Relaxed structures from a DFT study of Nb on Si's site at the Si core of the Lomer edge dislocation in SiC (F-43m)

They can include metastable forms and reference structures, such as a clean host or a free molecule. Learned potentials proposed many of the starting structures, and made any amorphous part.

The defect in the dipole's cell (C280NbSi279, net moment 1 μB), relaxed in r2SCAN:
560
Lattice="15.3561 -15.482 -1.5404 15.3562 15.482 1.5401 0 0 12.3218" pbc="T T T"
Si 15.312 -13.821 0
C 13.915 -12.653 0
C 16.967 -12.727 0
Si 15.745 -9.396 0
Si 18.821 -9.436 -0.001
Si 12.736 -9.32 0
Si 9.729 -9.208 0
C 14.275 -8.264 0
C 17.309 -8.301 0
C 20.414 -8.324 -0.012
C 8.187 -8.196 0
C 11.27 -8.208 0
Si 6.649 -5.165 0
Si 9.726 -5.165 0
Si 12.735 -5.074 0
Si 15.731 -4.989 0
Si 18.817 -4.943 -0.001
Si 21.965 -4.874 -0.001
Si 25.122 -4.873 -0.001
C 8.188 -4.181 -0.001
C 5.178 -4.062 0
C 11.197 -4.062 0
C 14.165 -3.909 0
C 17.213 -3.858 0
C 20.338 -3.787 0
C 26.749 -3.787 0
C 23.543 -3.688 0
Si 7.035 -1.045 -0.004
Si 9.34 -1.046 -0.004
Si 4.168 -0.688 -0.005
Si 12.207 -0.688 -0.006
Si 1.123 -0.584 0
Si 15.252 -0.584 0
Si 18.355 -0.515 0
Si 28.732 -0.515 0
Si 21.55 -0.363 0
Si 25.537 -0.363 0
C 15.066 -14.907 1.54
Si 14.07 -11.564 1.54
Si 17.112 -11.631 1.54
C 18.735 -10.558 1.54
C 15.656 -10.489 1.54
C 12.675 -10.375 1.54
Si 8.188 -7.184 1.541
Si 11.272 -7.188 1.541
Si 14.286 -7.196 1.54
Si 17.322 -7.189 1.54
Si 20.427 -7.189 1.54
Si 23.543 -7.198 1.54
C 6.641 -6.178 1.541
C 9.734 -6.178 1.541
C 12.777 -6.119 1.541
C 15.786 -6.081 1.54
C 18.861 -6.066 1.54
C 21.986 -6.028 1.54
Si 8.188 -3.179 1.539
Si 5.25 -3.019 1.54
Si 11.126 -3.02 1.539
Si 14.043 -2.825 1.54
Si 17.095 -2.757 1.54
Si 20.255 -2.664 1.54
Si 26.832 -2.664 1.54
Si 23.543 -2.533 1.54
C 6.772 -2.053 1.539
C 9.603 -2.054 1.538
C 3.926 -1.764 1.539
C 12.449 -1.764 1.539
C 15.465 -1.671 1.54
C 18.559 -1.611 1.54
C 28.529 -1.61 1.54
C 21.771 -1.478 1.54
C 25.316 -1.478 1.54
Si 6.217 1.396 1.524
Si 10.16 1.393 1.525
Si 3.044 1.593 1.54
Si 13.331 1.592 1.54
Si 16.419 1.66 1.54
Si 19.439 1.758 1.54
Si 27.648 1.758 1.54
Si 22.255 2.086 1.54
Si 24.832 2.086 1.54
C 8.18 2.25 1.466
C 4.782 2.651 1.542
C 11.592 2.651 1.542
C 14.764 2.755 1.541
C 17.816 2.829 1.54
C 20.701 3.048 1.54
C 26.386 3.048 1.54
C 23.544 3.322 1.54
Si 6.593 5.98 1.531
Si 9.781 5.983 1.53
Si 12.911 6.046 1.539
Si 15.987 6.085 1.541
Si 18.995 6.162 1.541
Si 22.002 6.274 1.54
C 8.187 7.122 1.539
C 11.317 7.158 1.528
C 14.422 7.181 1.54
C 17.456 7.218 1.54
C 20.461 7.274 1.541
Si 18.996 10.408 1.54
Si 12.914 10.539 1.539
Si 16 10.493 1.54
C 14.518 11.624 1.54
C 17.566 11.574 1.54
Si 15.312 -13.821 3.081
C 13.915 -12.653 3.081
C 16.967 -12.726 3.08
Si 15.744 -9.396 3.08
Si 18.821 -9.436 3.082
Si 12.736 -9.32 3.081
Si 9.729 -9.208 3.081
C 14.275 -8.264 3.081
C 17.309 -8.301 3.081
C 20.414 -8.324 3.092
C 8.187 -8.196 3.081
C 11.27 -8.208 3.081
Si 6.649 -5.163 3.081
Si 9.726 -5.164 3.081
Si 12.735 -5.073 3.081
Si 15.731 -4.989 3.081
Si 18.817 -4.943 3.082
Si 21.965 -4.874 3.081
Si 25.122 -4.873 3.081
C 8.188 -4.179 3.081
C 5.178 -4.06 3.081
C 11.197 -4.061 3.081
C 14.165 -3.908 3.081
C 17.213 -3.858 3.081
C 20.338 -3.787 3.081
C 26.749 -3.787 3.081
C 23.544 -3.688 3.081
Si 7.037 -1.047 3.081
Si 9.338 -1.048 3.081
Si 4.171 -0.686 3.081
Si 12.204 -0.686 3.081
Si 1.123 -0.585 3.081
Si 15.252 -0.585 3.081
Si 18.355 -0.515 3.081
Si 28.732 -0.515 3.081
Si 21.55 -0.363 3.081
Si 25.537 -0.363 3.081
C 5.885 0.36 3.081
C 10.492 0.358 3.081
C 2.796 0.511 3.081
C 13.579 0.51 3.081
C 16.665 0.575 3.081
C 19.761 0.673 3.081
C 27.326 0.673 3.081
C 22.725 1.069 3.081
C 24.362 1.069 3.081
Nb 8.198 3.584 3.08
Si 4.879 3.771 3.081
Si 11.498 3.771 3.081
Si 14.62 3.851 3.081
Si 17.662 3.917 3.081
Si 20.61 4.099 3.081
Si 26.477 4.1 3.081
Si 23.544 4.287 3.081
C 6.474 4.887 3.081
C 9.907 4.892 3.081
C 12.997 4.924 3.081
C 16.075 4.993 3.081
C 19.057 5.107 3.081
C 22.014 5.269 3.081
C 25.073 5.269 3.081
Si 11.304 8.294 3.081
Si 14.409 8.292 3.081
Si 17.445 8.286 3.081
Si 20.459 8.294 3.081
C 12.87 9.415 3.081
C 15.945 9.401 3.081
C 18.954 9.363 3.081
C 9.744 9.454 3.081
Si 14.636 12.725 3.081
Si 17.689 12.657 3.08
C 16.266 13.811 3.08
C 15.065 -14.907 4.621
Si 14.073 -11.565 4.621
Si 17.123 -11.632 4.62
C 18.76 -10.56 4.619
C 15.664 -10.49 4.621
C 12.677 -10.375 4.621
Si 8.188 -7.184 4.621
Si 11.273 -7.188 4.621
Si 14.287 -7.196 4.621
Si 17.323 -7.189 4.622
Si 20.426 -7.188 4.627
Si 23.543 -7.199 4.622
C 6.641 -6.178 4.621
C 9.734 -6.178 4.621
C 12.777 -6.119 4.621
C 15.786 -6.081 4.621
C 18.861 -6.065 4.625
C 21.987 -6.028 4.623
Si 8.188 -3.179 4.622
Si 5.25 -3.019 4.622
Si 11.126 -3.02 4.622
Si 14.043 -2.825 4.622
Si 17.095 -2.757 4.622
Si 20.255 -2.663 4.621
Si 26.832 -2.663 4.621
Si 23.543 -2.533 4.621
C 6.772 -2.053 4.623
C 9.603 -2.054 4.623
C 3.926 -1.764 4.622
C 12.449 -1.764 4.622
C 15.465 -1.671 4.621
C 18.559 -1.61 4.621
C 28.528 -1.61 4.621
C 21.771 -1.478 4.621
C 25.316 -1.478 4.621
Si 6.217 1.397 4.637
Si 10.16 1.393 4.636
Si 3.044 1.593 4.621
Si 13.331 1.592 4.621
Si 16.419 1.66 4.621
Si 19.439 1.758 4.621
Si 27.648 1.758 4.621
Si 22.255 2.086 4.621
Si 24.832 2.086 4.621
C 4.782 2.651 4.62
C 11.592 2.651 4.619
C 14.764 2.756 4.621
C 17.816 2.829 4.621
C 20.701 3.048 4.621
C 26.386 3.048 4.621
C 23.544 3.322 4.621
Si 6.593 5.98 4.63
Si 9.782 5.983 4.632
Si 12.911 6.046 4.622
Si 15.987 6.085 4.621
Si 18.995 6.162 4.621
Si 22.002 6.274 4.621
C 8.187 7.122 4.622
C 11.318 7.158 4.633
C 14.423 7.181 4.622
C 17.456 7.218 4.621
C 20.461 7.274 4.621
Si 18.996 10.409 4.621
Si 12.914 10.54 4.622
Si 16 10.493 4.621
C 14.518 11.624 4.621
C 17.566 11.574 4.621
C 8.18 2.25 4.695
Si 15.313 -13.821 6.161
C 13.916 -12.652 6.161
C 16.968 -12.725 6.161
Si 15.748 -9.397 6.161
Si 18.828 -9.441 6.161
Si 12.738 -9.32 6.161
Si 9.729 -9.208 6.161
C 14.277 -8.265 6.161
C 17.314 -8.304 6.161
C 20.431 -8.349 6.161
C 8.187 -8.196 6.161
C 11.271 -8.209 6.161
Si 6.649 -5.165 6.162
Si 9.726 -5.165 6.162
Si 12.736 -5.074 6.161
Si 15.732 -4.989 6.162
Si 18.818 -4.942 6.163
Si 21.965 -4.874 6.162
Si 25.121 -4.874 6.162
C 8.188 -4.181 6.162
C 5.178 -4.062 6.162
C 11.197 -4.062 6.162
C 14.166 -3.909 6.162
C 17.213 -3.857 6.163
C 20.338 -3.787 6.162
C 26.749 -3.787 6.162
C 23.543 -3.688 6.162
Si 7.035 -1.045 6.165
Si 9.34 -1.046 6.165
Si 4.168 -0.688 6.167
Si 12.207 -0.688 6.167
Si 1.123 -0.584 6.161
Si 15.252 -0.584 6.161
Si 18.355 -0.515 6.161
Si 28.732 -0.514 6.161
Si 21.55 -0.363 6.161
Si 25.537 -0.363 6.161
C 5.871 0.353 6.173
C 10.503 0.353 6.174
C 2.794 0.511 6.162
C 13.581 0.511 6.161
C 16.666 0.575 6.161
C 19.761 0.673 6.161
C 27.326 0.674 6.161
C 22.725 1.069 6.161
C 24.362 1.069 6.161
Si 8.184 3.57 6.166
Si 4.906 3.759 6.159
Si 11.467 3.759 6.159
Si 14.608 3.849 6.16
Si 17.658 3.917 6.161
Si 20.609 4.099 6.161
Si 26.478 4.1 6.161
Si 23.544 4.287 6.161
C 6.594 4.784 6.156
C 9.779 4.783 6.154
C 12.97 4.922 6.16
C 16.066 4.992 6.161
C 19.053 5.107 6.161
C 22.013 5.269 6.161
C 25.074 5.269 6.161
Si 11.304 8.294 6.168
Si 14.408 8.292 6.162
Si 17.444 8.286 6.161
Si 20.459 8.294 6.161
C 12.87 9.417 6.166
C 15.945 9.4 6.162
C 18.954 9.363 6.161
C 9.744 9.454 6.163
Si 14.636 12.725 6.162
Si 17.689 12.657 6.162
C 16.266 13.811 6.162
C 15.067 -14.906 7.701
Si 14.074 -11.564 7.701
Si 17.123 -11.632 7.701
C 18.761 -10.561 7.701
C 15.665 -10.49 7.701
C 12.678 -10.375 7.701
Si 8.188 -7.185 7.701
Si 11.273 -7.189 7.701
Si 14.288 -7.197 7.701
Si 17.326 -7.192 7.701
Si 20.435 -7.2 7.701
Si 23.543 -7.204 7.701
C 6.64 -6.179 7.701
C 9.735 -6.179 7.701
C 12.779 -6.12 7.701
C 15.789 -6.083 7.701
C 18.867 -6.072 7.701
C 21.988 -6.032 7.701
Si 8.188 -3.18 7.703
Si 5.249 -3.021 7.702
Si 11.126 -3.021 7.702
Si 14.044 -2.826 7.703
Si 17.095 -2.756 7.701
Si 20.255 -2.663 7.701
Si 26.832 -2.663 7.701
Si 23.543 -2.532 7.701
C 6.772 -2.055 7.703
C 9.604 -2.056 7.703
C 3.924 -1.767 7.704
C 12.451 -1.767 7.704
C 15.465 -1.671 7.702
C 18.559 -1.61 7.701
C 28.529 -1.61 7.701
C 21.771 -1.477 7.701
C 25.316 -1.477 7.701
Si 6.223 1.425 7.702
Si 10.151 1.426 7.702
Si 3.045 1.595 7.701
Si 13.33 1.595 7.701
Si 16.418 1.661 7.701
Si 19.439 1.758 7.701
Si 27.649 1.759 7.701
Si 22.255 2.086 7.701
Si 24.832 2.086 7.701
C 8.187 2.406 7.708
C 4.778 2.654 7.701
C 11.596 2.654 7.701
C 14.762 2.757 7.701
C 17.815 2.829 7.701
C 20.701 3.048 7.701
C 26.386 3.048 7.701
C 23.544 3.322 7.701
Si 6.622 5.949 7.701
Si 9.752 5.948 7.701
Si 12.902 6.04 7.701
Si 15.983 6.085 7.701
Si 18.993 6.162 7.701
Si 22.002 6.274 7.701
C 8.187 7.114 7.701
C 11.299 7.132 7.701
C 14.416 7.178 7.701
C 17.454 7.217 7.701
C 20.46 7.273 7.701
Si 18.996 10.408 7.702
Si 12.913 10.539 7.704
Si 15.999 10.493 7.702
C 14.518 11.625 7.703
C 17.566 11.573 7.702
Si 15.313 -13.821 9.242
C 13.916 -12.652 9.242
C 16.968 -12.725 9.242
Si 15.748 -9.397 9.242
Si 18.829 -9.441 9.242
Si 12.738 -9.32 9.242
Si 9.729 -9.208 9.242
C 14.277 -8.265 9.242
C 17.314 -8.304 9.242
C 20.431 -8.349 9.242
C 8.187 -8.197 9.242
C 11.271 -8.209 9.242
Si 6.648 -5.166 9.242
Si 9.727 -5.166 9.241
Si 12.736 -5.075 9.241
Si 15.733 -4.99 9.241
Si 18.818 -4.942 9.239
Si 21.965 -4.874 9.24
Si 25.121 -4.874 9.24
C 8.188 -4.183 9.241
C 5.177 -4.063 9.242
C 11.198 -4.064 9.241
C 14.167 -3.911 9.241
C 17.214 -3.857 9.24
C 20.338 -3.787 9.24
C 26.749 -3.787 9.241
C 23.543 -3.688 9.241
Si 7.037 -1.044 9.242
Si 9.338 -1.045 9.242
Si 4.172 -0.684 9.242
Si 12.202 -0.684 9.242
Si 1.124 -0.584 9.242
Si 15.251 -0.584 9.242
Si 18.355 -0.515 9.241
Si 28.732 -0.514 9.241
Si 21.55 -0.363 9.241
Si 25.537 -0.363 9.241
C 5.892 0.37 9.242
C 10.482 0.37 9.242
C 2.797 0.512 9.242
C 13.577 0.513 9.242
C 16.664 0.576 9.242
C 19.761 0.673 9.242
C 27.326 0.674 9.241
C 22.725 1.069 9.242
C 24.362 1.069 9.242
Si 8.187 3.58 9.242
Si 4.906 3.76 9.242
Si 11.468 3.76 9.242
Si 14.607 3.85 9.242
Si 17.657 3.917 9.242
Si 20.608 4.1 9.242
Si 26.479 4.1 9.241
Si 23.544 4.288 9.242
C 6.596 4.784 9.242
C 9.778 4.784 9.242
C 12.97 4.921 9.242
C 16.066 4.992 9.242
C 19.053 5.107 9.241
C 22.013 5.269 9.241
C 25.074 5.269 9.241
Si 11.295 8.281 9.242
Si 14.405 8.289 9.242
Si 17.443 8.285 9.241
Si 20.458 8.293 9.241
C 12.864 9.41 9.242
C 15.942 9.399 9.241
C 18.952 9.362 9.241
C 9.742 9.45 9.242
Si 14.636 12.726 9.242
Si 17.687 12.656 9.243
C 16.266 13.811 9.242
C 15.065 -14.907 10.782
Si 14.073 -11.565 10.782
Si 17.123 -11.632 10.782
C 18.76 -10.56 10.783
C 15.664 -10.49 10.782
C 12.677 -10.375 10.782
Si 8.188 -7.185 10.782
Si 11.273 -7.188 10.782
Si 14.287 -7.197 10.782
Si 17.324 -7.19 10.781
Si 20.426 -7.188 10.775
Si 23.543 -7.199 10.781
C 6.64 -6.179 10.782
C 9.735 -6.179 10.782
C 12.778 -6.12 10.782
C 15.787 -6.082 10.781
C 18.861 -6.065 10.777
C 21.987 -6.028 10.779
Si 8.188 -3.18 10.78
Si 5.249 -3.021 10.781
Si 11.126 -3.021 10.781
Si 14.044 -2.826 10.78
Si 17.096 -2.757 10.781
Si 20.255 -2.663 10.781
Si 26.832 -2.663 10.781
Si 23.543 -2.533 10.781
C 6.772 -2.055 10.78
C 9.604 -2.056 10.78
C 3.924 -1.767 10.779
C 12.451 -1.767 10.779
C 15.465 -1.671 10.781
C 18.559 -1.61 10.781
C 28.528 -1.61 10.781
C 21.771 -1.478 10.781
C 25.316 -1.478 10.781
Si 6.223 1.425 10.781
Si 10.151 1.426 10.781
Si 3.045 1.595 10.782
Si 13.33 1.595 10.782
Si 16.418 1.661 10.782
Si 19.439 1.758 10.782
Si 27.649 1.759 10.782
Si 22.255 2.086 10.782
Si 24.832 2.086 10.782
C 8.187 2.406 10.776
C 4.778 2.654 10.783
C 11.596 2.654 10.783
C 14.762 2.757 10.782
C 17.815 2.829 10.782
C 20.701 3.048 10.782
C 26.386 3.048 10.782
C 23.544 3.322 10.782
Si 6.622 5.948 10.782
Si 9.751 5.948 10.782
Si 12.902 6.04 10.782
Si 15.983 6.084 10.782
Si 18.993 6.162 10.782
Si 22.002 6.274 10.782
C 8.187 7.114 10.782
C 11.299 7.132 10.782
C 14.416 7.178 10.782
C 17.454 7.217 10.782
C 20.46 7.273 10.782
Si 18.995 10.407 10.782
Si 12.913 10.539 10.78
Si 15.998 10.492 10.781
C 14.517 11.624 10.781
C 17.564 11.572 10.781
C 5.871 0.352 12.31
C 10.503 0.353 12.309
C 2.794 0.511 12.322
C 13.581 0.511 12.322
C 16.666 0.575 12.322
C 19.761 0.673 12.322
C 27.326 0.673 12.322
C 22.725 1.069 12.322
C 24.362 1.069 12.322
Si 8.184 3.57 12.318
Si 4.906 3.759 12.325
Si 11.467 3.759 12.324
Si 14.608 3.849 12.323
Si 17.658 3.917 12.322
Si 20.609 4.1 12.322
Si 26.478 4.1 12.322
Si 23.544 4.287 12.322
C 6.594 4.783 12.328
C 9.779 4.783 12.329
C 12.97 4.922 12.324
C 16.066 4.992 12.322
C 19.053 5.107 12.322
C 22.013 5.269 12.322
C 25.074 5.269 12.322
Si 11.304 8.294 12.316
Si 14.408 8.292 12.321
Si 17.444 8.285 12.322
Si 20.458 8.294 12.322
C 12.87 9.417 12.318
C 15.944 9.4 12.322
C 18.953 9.362 12.322
C 9.744 9.454 12.32
Si 14.635 12.725 12.321
Si 17.687 12.656 12.32
C 16.266 13.811 12.322
